- Ni₇Pt₅ in Cm: SevenNet-0 (machine-learned potential) formation energy 0.02 eV per atom